1. ordered Hf0.125Ti0.875N (Fm-3m), (100) facet: r²SCAN adsorption energy of OH by r2SCAN -1.84 eV
2. ordered TiGa0.5Al0.5 (P4/mmm), slab: large: r²SCAN (remark: −2.26 eV on another face) adsorption energy of OH by r2SCAN -1.39 eV
3. Ti2TcAl (P4/mmm), (001) facet: r²SCAN adsorption energy of OH by r2SCAN -1.86 eV, adsorption energy of Cl by r2SCAN -2.42 eV, adsorption energy of Cl less that of OH by r2SCAN -0.56 eV
4. Cu3HfS4 (Amm2), (011) facet: r²SCAN adsorption energy of OH by r2SCAN 0.76 eV, adsorption energy of OOH by r2SCAN 4.25 eV, adsorption energy of OH less that of OOH by r2SCAN -3.49 eV
5. PtIrO4 (Cmmm), (010) surface, slab: large: r²SCAN adsorption energy of OH by r2SCAN 0.20 eV, adsorption energy of OOH by r2SCAN 3.29 eV, adsorption energy of OH less that of OOH by r2SCAN -3.09 eV
6. Cs2Pd9Pt6Te30 (P-31m), (0001) facet, slab: large: r²SCAN adsorption energy of OH by r2SCAN 0.33 eV, adsorption energy of OOH by r2SCAN 3.31 eV, adsorption energy of OH less that of OOH by r2SCAN -2.98 eV